DFT results

formula & space group & case & experimental value & theory & remark & result \\
\hline
Ca$_{2}$TiSnO$_{6}$ (calcium titanium tin oxide) & P4/mmm & - & - & rigid-ion Morse (force field) & - & elastic stiffness c44 97.09 GPa; polycrystalline Poisson's ratio ν (Hill average) 0.255; isotropic aggregate V$_{P}$ 7.994 km s⁻¹; S-wave velocity of the polycrystalline material 4.588 km s⁻¹; Debye temperature Θ$_{D}$ from the average sound velocity 659.8 K \\
Hg$_{2}$STe & P3m1 & -1% biaxial strain in the (0001) plane & - & r2SCAN & - & strain energy per atom 1.515 meV atom⁻¹; average in-plane stress (σ$_{xx}$ + σ$_{yy}$)/2 (tensile > 0) -0.774 GPa \\
In$_{3}$NPAs & P3m1 & - & - & PBEsol & - & unit-cell parameter a 3.981 Å; length of lattice vector c 9.942 Å; mass per unit volume 5.651 g/cm3; mean nearest-neighbor separation 2.368 Å \\
spinel ZnCr$_{2}$S$_{4}$ & Fd$\bar{3}$m & - & a = 9.983 Å (spinel), density 4.04 g/cm³ (kalininite) & PBE & - & unit-cell parameter a 10.03 Å; mass per unit volume 3.913 g/cm3; mean nearest-neighbor separation 2.370 Å; smallest first-neighbour distance of chromium 2.408 Å; maximum distance from Cr to its first-shell neighbors 2.408 Å \\
SrCaTi$_{2}$O$_{6}$ (strontium calcium titanium oxide) & I$\bar{4}$2m & +1.5% shear strain between [100] and [001] & - & vdW-DF2 & doubtful & hole effective mass (harmonic mean over directions) 2.296 m_0 \\
CoPdSbAs & Pmm2 & +2.4% biaxial strain in the (001) plane & - & r2SCAN & - & unit-cell parameter a 3.862 Å; unit-cell parameter b 5.494 Å; length of lattice vector c 6.535 Å; mass per unit volume 8.671 g/cm3; mean nearest-neighbor separation 2.506 Å; smallest first-neighbour distance of palladium 2.644 Å \\
MgCuPCl & Pmm2 & - & - & PET-OMAD-S (machine-learned potential) & - & mean atomic volume 20.9 A^3/atom \\
Ca4SbBiO & I4mm & - & - & PBE & - & elastic stiffness c13 23.57 GPa; elastic stiffness c33 59.78 GPa; elastic stiffness c44 25.91 GPa \\
BaNi$_{2}$PAs & I4mm & +1% biaxial strain in the (001) plane, other dimensions held & - & PBEsol & - & mean nearest-neighbor separation 2.486 Å; smallest first-neighbour distance of nickel 2.233 Å; maximum distance from Ni to its first-shell neighbors 2.341 Å \\
Al$_{2}$PAs & R3m & at 2 GPa & - & LDA & - & mean atomic volume 20.9 A^3/atom \\
Ti$_{3}$ZrNb$_{2}$N$_{6}$ (titanium zirconium niobium nitride) & P3m1 & on the lattice of Hf3ZrNb2N6 & - & r2SCAN+rVV10 & - & electronic DOS in a window of about ±0.4 eV centered on the Fermi energy 0.455 states/eV per atom \\
CrSb$_{3}$Fe$_{2}$O$_{9}$ & C2/m & - & - & PBE+U & - & largest atomic spin magnetic moment 4.210 μ_B \\